Computed values

When rhombohedral B12SbP (#160) is calculated with PBEsol+D3 (remark: doubtful: it includes the strain energy of another functional's geometry), the energy of mixing from B6Sb and B6P in the R-3m structure is 26.74 meV/atom.